First-principles data

SevenNet-0 (machine-learned potential) gives ordered Cd0.25Hg0.75S (R3m, rhombohedral) (at 0.5 GPa) an average volume per atom of 26.6 Å3/atom.
DD-r2SCANH predicts that Ga2Al3P3As2 (Imm2, orthorhombic) has a computed VBM–CBM gap of 2.35 eV.